DFT results

HSE06-D3(BJ)//r2SCAN+rVV10 predicts that the reaction O-Ga(NMe2)2* + NH3 → O-Ga(NH2)(NMe2)* + HNMe2 (co-reactant's ligand exchange; following O-H* + Ga(NMe2)3 → O-Ga(NMe2)2* + HNMe2; the grafted Ga is bonded to one O and one OH of the surface) on (101)-oriented alpha-cristobalite SiO2 with a silanol number of 4.9 OH/nm2 (all single silanols) (1.63 nm² cell) has a theoretical thin-slab band gap including surface states before the reaction of 5.30 eV, a vacuum-aligned highest occupied eigenvalue of the initial slab of -6.24 eV, a vacuum-aligned lowest empty level of the slab before the surface reaction of -0.94 eV, a theoretical thin-slab band gap with surface states for the product surface after any gaseous product has desorbed of 4.90 eV, an E_HOMO − E_vac of the slab after the reaction step with any gaseous product removed of -6.13 eV and a post-reaction slab LUMO (vs. vacuum, any volatile product removed) of -1.22 eV.
r2SCAN+rVV10 predicts that the etch step (*N)2Si(OH)2 + HF(g) → (*N)SiF(OH)2 + *NH (HF breaking the Si-N back bond; once the site has reacted with 1 H2O; the site also has a dative bond to *NH2) on β-Si3N4(0001) with NH2 and NH coverages of 6.0 and 6.0 nm⁻² (1.50 nm² cell) (remark: includes the relief of any strain from the step before; other bonds change too) has a theoretical band gap of the thin slab with adsorbed products, including surface states of 3.84 eV.
HSE06-D3(BJ)//r2SCAN+rVV10 gives the etch step (*Ge)Ge(OH)3 + H2O(g) → *GeH + Ge(OH)4(g) (H2O breaking the last Ge-Ge back bond; once the site has reacted with 2 H2O) on H-Ge(111) surface with each top Ge atom singly terminated (1.25 nm² cell) (remark: its k-points omit Γ, so the gap may be too wide; may include the relief of strain in an etched pit) a theoretical E_LUMO − E_HOMO of the reacted thin slab (surface states counted, any gas product removed) of 1.90 eV, an E_HOMO − E_vac of the slab (after the step, any gaseous product desorbed) of -4.89 eV and an E_LUMO of the reacted slab (E_vac = 0, any gas product removed) of -3.00 eV.